Computed values

At the r2SCAN+rVV10 level, ZrCl4 adsorbed on aminated monoclinic HfO2(001), with 3.8 bridging NH2 and 3.8 bridging OH per nm² (coverage 0.95 per nm², intact) (remark: the surface is metastable, as it has a lower form) shows a deformation energy of the surface of 0.96 eV, a deformation energy of the adsorbate of 1.37 eV, an interaction energy of the deformed adsorbate and surface of -4.72 eV, a nonlocal dispersion term of the adsorption energy of -0.62 eV, a zero-point energy change on adsorption of 0.03 eV and a highest harmonic wavenumber of the adsorbate of 422 cm-1.
According to r2SCAN+rVV10, AlMe3 adsorbed on α-cristobalite SiO2(101) with 4.9 F per nm² (coverage 0.61 per nm², intact) has a deformation energy of the surface of 0.04 eV, a deformation energy of the adsorbate of 0.04 eV, an interaction energy of the deformed adsorbate and surface of -0.61 eV and a nonlocal dispersion term of the adsorption energy of -0.26 eV.
According to r2SCAN+rVV10, ZrCp2Me2 adsorbed on hydroxylated α-Al2O3(0001), with 15.3 bridging OH per nm² (non-dissociative adsorption, θ = 0.73 nm⁻²) has a deformation energy of the surface of 0.01 eV, a deformation energy of the adsorbate of 0.06 eV, an interaction energy of the deformed adsorbate and surface of -0.95 eV and a nonlocal dispersion term of the adsorption energy of -0.53 eV.
According to r2SCAN+rVV10, BuPO3H2 adsorbed on W(110), with half a layer of O in threefold hollows (2×1) (coverage 0.59 per nm², intact) has a deformation energy of the surface of 0.19 eV, a deformation energy of the adsorbate of 0.55 eV, an interaction energy of the deformed adsorbate and surface of -2.95 eV and a nonlocal dispersion term of the adsorption energy of -0.71 eV.
At the r2SCAN+rVV10 level, HBr adsorbed on Si(100)-(2×1), with one F on each dimer atom (coverage 0.85 per nm², intact) shows a deformation energy of the surface of 0.04 eV, a deformation energy of the adsorbate of 0.00 eV, an interaction energy of the deformed adsorbate and surface of -0.26 eV, a nonlocal dispersion term of the adsorption energy of -0.12 eV, a zero-point energy change on adsorption of 0.03 eV and a highest harmonic wavenumber of the adsorbate of 2626 cm-1.
At the r2SCAN+rVV10 level, NH$_{3}$ on Ge(111) terminated by one H atom per surface Ge atom (non-dissociative adsorption, θ = 0.80 nm⁻²) shows a deformation energy of the surface of 0.04 eV, a deformation energy of the adsorbate of 0.00 eV, an interaction energy of the deformed adsorbate and surface of -0.20 eV, a nonlocal dispersion term of the adsorption energy of -0.10 eV, a zero-point energy change on adsorption of 0.05 eV and a highest harmonic wavenumber of the adsorbate of 3575 cm-1.
According to r2SCAN+rVV10, NH$_{2}$ on Si$_{0.5}$Ge$_{0.5}$(100)-(2×1):H, one H on every dimer atom (non-dissociative adsorption, θ = 0.82 nm⁻²) (remark: one random arrangement of the alloy; a bond of the surface opens) has a deformation energy of the surface of 2.52 eV, a deformation energy of the adsorbate of 0.05 eV, an interaction energy of the deformed adsorbate and surface of -4.46 eV, a nonlocal dispersion term of the adsorption energy of -0.10 eV, a zero-point energy change on adsorption of 0.17 eV and a highest harmonic wavenumber of the adsorbate of 3607 cm-1.
At the r2SCAN+rVV10 level, iPrOH adsorbed on TiN(111), with a full layer of NH in the places of the next N (non-dissociative adsorption, θ = 1.08 nm⁻²) (remark: an idealized termination) shows a deformation energy of the surface of 0.06 eV, a deformation energy of the adsorbate of 0.01 eV, an interaction energy of the deformed adsorbate and surface of -0.60 eV and a nonlocal dispersion term of the adsorption energy of -0.29 eV.
At the r2SCAN+rVV10 level, (3-aminopropyl)triethoxysilane adsorbed on Ru(0001), with a quarter layer of O in hcp hollows (2×2) (coverage 0.57 per nm², intact) shows a deformation energy of the surface of 0.18 eV, a deformation energy of the adsorbate of 0.52 eV, an interaction energy of the deformed adsorbate and surface of -3.59 eV and a nonlocal dispersion term of the adsorption energy of -1.26 eV.
At the r2SCAN+rVV10 level, H$_{2}$S adsorbed at the hydroxylated (001) surface of anatase TiO$_{2}$, with a terminal OH density of 4.7 nm⁻² (non-dissociative adsorption, θ = 0.78 nm⁻²) (remark: the real surface's reconstruction is left out) shows a deformation energy of the surface of 0.04 eV, a deformation energy of the adsorbate of 0.00 eV, an interaction energy of the deformed adsorbate and surface of -0.49 eV, a nonlocal dispersion term of the adsorption energy of -0.12 eV, a zero-point energy change on adsorption of 0.06 eV and a highest harmonic wavenumber of the adsorbate of 2684 cm-1.
At the r2SCAN+rVV10 level, adsorbed ZrCl$_{4}$ on bare Rh(111) (non-dissociative adsorption, θ = 1.01 nm⁻²) shows a deformation energy of the surface of 0.31 eV, a deformation energy of the adsorbate of 2.93 eV, an interaction energy of the deformed adsorbate and surface of -6.12 eV, a nonlocal dispersion term of the adsorption energy of -0.86 eV, a zero-point energy change on adsorption of 0.01 eV and a highest harmonic wavenumber of the adsorbate of 289 cm-1.
According to r2SCAN+rVV10, HF adsorbed on zinc-blende ZnS(110), with one H2S for each top Zn, a third of them split into SH and H (coverage 0.82 per nm², intact) (remark: the surface is metastable, as it has a lower form) has a deformation energy of the surface of 0.10 eV, a deformation energy of the adsorbate of 0.06 eV, an interaction energy of the deformed adsorbate and surface of -0.72 eV, a nonlocal dispersion term of the adsorption energy of -0.07 eV, a zero-point energy change on adsorption of 0.06 eV and a highest harmonic wavenumber of the adsorbate of 3047 cm-1.
At the r2SCAN+rVV10 level, tBuNHNH2 adsorbed on bare Cu(111) (non-dissociative adsorption, θ = 1.14 nm⁻²) shows a deformation energy of the surface of 0.12 eV, a deformation energy of the adsorbate of 0.13 eV, an interaction energy of the deformed adsorbate and surface of -1.63 eV and a nonlocal dispersion term of the adsorption energy of -0.51 eV.
According to r2SCAN+rVV10, the β-Si$_{3}$N$_{4}$(0001) surface bearing 6.0 NH$_{2}$ and 6.0 NH per nm², with adsorbed ZrCl$_{4}$ (non-dissociative adsorption, θ = 0.67 nm⁻²) has a deformation energy of the surface of 0.46 eV, a deformation energy of the adsorbate of 0.53 eV, an interaction energy of the deformed adsorbate and surface of -2.31 eV, a nonlocal dispersion term of the adsorption energy of -0.40 eV, a zero-point energy change on adsorption of 0.02 eV and a highest harmonic wavenumber of the adsorbate of 388 cm-1.
According to r2SCAN+rVV10, N$_{2}$O on the (0001) surface of θ-TaN with a full NH layer in the positions of the next N (non-dissociative adsorption, θ = 1.12 nm⁻²) (remark: an idealized termination; at best metastable, as a reacted form is lower in r2SCAN+rVV10) has a deformation energy of the surface of 0.01 eV, a deformation energy of the adsorbate of 0.00 eV, an interaction energy of the deformed adsorbate and surface of -0.20 eV, a nonlocal dispersion term of the adsorption energy of -0.14 eV, a zero-point energy change on adsorption of 0.01 eV and a highest harmonic wavenumber of the adsorbate of 2333 cm-1.
According to r2SCAN+rVV10, CH4 adsorbed on fluorinated β-Ga2O3(010), with 2.9 terminal F and 8.7 bridging F per nm² (coverage 0.73 per nm², intact) (remark: the surface is metastable, as it has a lower form) has a deformation energy of the surface of 0.05 eV, a deformation energy of the adsorbate of 0.02 eV, an interaction energy of the deformed adsorbate and surface of -0.35 eV, a nonlocal dispersion term of the adsorption energy of -0.15 eV, a zero-point energy change on adsorption of 0.04 eV and a highest harmonic wavenumber of the adsorbate of 3168 cm-1.
At the r2SCAN+rVV10 level, HfI4 adsorbed on bare Mo(110) (coverage 0.89 per nm², intact) (remark: partly dissociated, with a bond stretched by over 18%) shows a deformation energy of the surface of 0.30 eV, a deformation energy of the adsorbate of 3.90 eV, an interaction energy of the deformed adsorbate and surface of -9.87 eV, a nonlocal dispersion term of the adsorption energy of -1.21 eV, a zero-point energy change on adsorption of 0.01 eV and a highest harmonic wavenumber of the adsorbate of 221 cm-1.